Computed values

When gaseous GeCl4(NH3) (name: amminetetrachlorogermanium) is calculated with G0W0@ωB97X-D3(BJ)//ωB97X-D3(BJ) (remark: not checked against measurements), the binding energy of occupied level 10, counted from the highest, with levels of like energy grouped is 24.3 eV, the binding energy of occupied level 11, counted from the highest, with levels of like energy grouped is 25.2 eV, the binding energy of occupied level 12, counted from the highest, with levels of like energy grouped is 26.1 eV and the binding energy of occupied level 13, counted from the highest, with levels of like energy grouped is 29.8 eV.

When gaseous AsCl2(SH) (name: dichloro(sulfanyl)arsine) is calculated with G0W0@ωB97X-D3(BJ)//ωB97X-D3(BJ) (remark: not checked against measurements), the binding energy of occupied level 10, counted from the highest, with levels of like energy grouped is 23.5 eV, the binding energy of occupied level 11, counted from the highest, with levels of like energy grouped is 25.1 eV and the binding energy of occupied level 12, counted from the highest, with levels of like energy grouped is 26.4 eV.